an O vacancy holding one H in amorphous In-Sn-Zn oxide (In:Sn:Zn = 3:1:2) was studied in HSE06 (relaxed in HSE06) (remark: a learned potential made the glass; not checked against measurements; only 6 of 12 sites gave a value; in r2SCAN it would probably ionise first at some sites), where its standard deviation over sites of the lowest single-hop barrier (charge +1, H moves among the metals) equals 0.59 eV.
wet HF + H3PO4 etching of the Si–O bond in Si(OH)2–O of the cyclic strained-SiO2 model Si(OH)2O(SiH2O), aqueous (3 additional explicit water molecules, 1 M preassociated etchant, associative pathway) was studied in r²SCAN-D4/SMD//B3LYP-D4 (remark: this method missed its lab check), where its Gibbs energy of the reactant complex relative to the separated reactants (25 °C) equals 7.8 kJ/mol, its Gibbs energy of the first transition state relative to the separated reactants (Si-F forms and H transfer, 25 °C) equals 13.6 kJ/mol, its Gibbs energy of the intermediate relative to the separated reactants (adduct, 25 °C) equals -29.2 kJ/mol and its Gibbs energy of the product complex relative to the separated reactants (25 °C) equals -104.3 kJ/mol.
Within HSE, C on N's site next to C on N's site in BN (space group F-43m) (charge -1, spin 1/2, about C2v symmetry, nucleus: B with 4 N at 1.55 to 1.57 Å, 3.05 Å from the atom with the most spin, mean of 4 alike) is found to have a quadrupole coupling eQVzz/h of ¹¹B of -0.13 MHz, a net spin on the atom (in its Voronoi cell) of 0.003 electrons and a net p spin on the atom (in its PAW sphere) of 0.003 electrons.
platinum dialuminide (space group Fm-3m, cubic) (CaF2-type, tensile loading along [100] at a fixed hydrostatic tensile stress of 2 GPa, remaining stresses relaxed, σ and ε referenced to the hydrostatic state) was studied in r²SCAN, where its transverse strain (perpendicular to the load and to [010], at 1% tensile strain) equals -0.4 %, its transverse strain (perpendicular to the load and to [010], at 2.5% tensile strain) equals -0.9 %, its transverse strain (perpendicular to the load and to [010], at 5% tensile strain) equals -1.9 % and its transverse strain (perpendicular to the load and to [010], at 7.5% tensile strain) equals -2.8 %.
Within GGA-PBEsol, Br(i) in zinc-blende ZnS (ground-state configuration along the migration path) (remark: not checked against measurements) is found to have a relaxation volume (charge +1, Fermi level at the valence band top) of 33.3 Å³ and a relaxation volume (charge +1, Fermi level at the conduction band bottom) of 42.0 Å³.
Within r²SCAN, an O atom (bonded to 3 In and 1 Ga at 2.03 to 2.23 Å) in amorphous In-Ga-Zn-O (In:Ga:Zn = 1:4:1) (defect-free, melt-quenched sample 7) (remark: such values missed their lab check; a learned potential made the glass) is found to have a quadrupole coupling C_Q of ¹⁷O of 2.40 MHz and a field-gradient asymmetry η of 0.43.
Ni(Al) in wurtzite aluminum nitride (charge +1, spin 1, about C3v symmetry, nucleus: Al with 4 N at 1.88 to 1.90 Å, 3.14 Å from the atom with the most spin, mean of 6 alike) was studied in PBEsol on HSE06 geometries (remark: may be spin-contaminated; the isotropic part lacks core polarization), where its isotropic ²⁷Al hyperfine coupling a equals 3.37 MHz and its axial ²⁷Al hyperfine coupling b (A∥ = a + 2b) equals 1.08 MHz.
Within optB88-vdW//rev-vdW-DF2, BBr2* → BBr* + Br* on W(110) (remark: not checked against measurements) is found to have a reaction energy (each species adsorbed separately) of -1.17 eV.
Br-adsorbed Nb(110) (θ = 1.1 Br/nm², initially adsorbate-free surface) (A = 0.92 nm² per surface cell) was studied in RPBE//r²SCAN+rVV10 (remark: r2SCAN+rVV10 missed its lab check on level shifts), where its work function equals 4.24 eV and its change in work function from the unmodified surface equals -0.14 eV.
A C atom (bonded to H and 2 C, and to 2 Ru of the surface) of intact adsorbed CoCp2 on bare RuAl(110) (coverage 1.00 per nm²) was studied in r²SCAN+rVV10 (remark: partly dissociated, with a bond stretched by over 18%; may be in another magnetic state; at best metastable, as a reacted form is lower), where its bond length C-H equals 1.22 Å, its bond length C-C equals 1.47 Å, its shortest bond length C-Ru (to the surface) equals 2.13 Å, its longest bond length C-Ru (to the surface) equals 2.53 Å and its height above the adsorbate-free surface's top heavy atom equals 1.9 Å.
Within B3LYP-D4/C-PCM, the intermediate in the aqueous oxidation of the Si-H bond of SiH3-H by ClO⁻ (3 further explicit waters, etchant at 1 mol/L, multistep oxidation; at this point: adduct) is found to have a Si-H distance (bond to the leaving group) of 1.494 Å, a Si-O distance (new bond) of 2.091 Å and an angle between the new bond and the bond to the leaving group of 77 degrees.
the loss of one O atom from adsorbed RuO4 to the Ru(10-15) surface, leaving RuO3* and O*, at a hydrogen precoverage of 14.8 atoms per nm² (lateral cell area: 1.35 nm²) was studied in harmonic transition-state theory on RPBE//rev-vdW-DF2 (remark: the layer rearranges into a higher form than its reference, and a lower one may exist; the layer has a lower arrangement that the search missed; may be too fast, as any rise to the separated fragments isn't counted; further bonds break past the saddle), where its log10 of the forward rate constant in s⁻¹ (200 °C) equals 10.5, its log10 of the forward rate constant in s⁻¹ (300 °C) equals 10.8 and its log10 of the forward rate constant in s⁻¹ (400 °C) equals 11.1.
Within r²SCAN+rVV10, a gain peak (mostly the antisymmetric deformation of CH3 bonded to N) in the infrared difference spectrum (after less before, reacting groups only, field normal to the surface, 20 cm-1 line width) of the step O-HfCl3* + MeNH2 → O-HfCl2(NHMe)* + HCl (earlier: HfCl4 binds at O-H and loses Cl as HCl) on OH-terminated α-cristobalite SiO2(101) with 4.9 single Si-OH groups per nm² (A_cell = 1.6 nm²) (remark: such values missed their lab check in r2SCAN+rVV10; the product may have lower forms) is found to have a harmonic wavenumber of 1496 cm-1.
Within ωB97X-D3(BJ), the transition state of the gas-phase protolysis Rh(hfac)(CO)2 + HCl → RhCl(CO)2 + Hhfac (singlet path; Hhfac: hexafluoroacetylacetone (enol), hfac: hexafluoroacetylacetonate) is found to have a magnitude of the imaginary frequency of 125 cm-1 and a total Hirshfeld charge on the first reactant's atoms of -0.11 e.
The reaction NH2* → NH* + H* (ligand's decomposition on a metal; following NH3 → NH2* + H) on unpassivated Cu(111) surface (lateral cell area of 0.88 nm²) was studied in transition-state theory on rev-vdW-DF2//r²SCAN+rVV10 (remark: not checked against measurements), where its log10 of the rate constant of crossing the barrier in s⁻¹ (100 °C) equals -4.0, its log10 of the rate constant of crossing the barrier in s⁻¹ (200 °C) equals -0.4, its log10 of the rate constant of crossing the barrier in s⁻¹ (300 °C) equals 1.9 and its log10 of the rate constant of crossing the barrier in s⁻¹ (400 °C) equals 3.6.
an isolated Na adatom on Hf(0001) was studied in GGA-PBEsol, where its distance to the nearest Hf atom (at the easiest hop's saddle) equals 3.33 Å, its height above the clean surface's outermost atom (at the easiest hop's saddle) equals 2.89 Å and its magnitude of its Hirshfeld spin moment (at the easiest hop's saddle) equals 0.00 μB.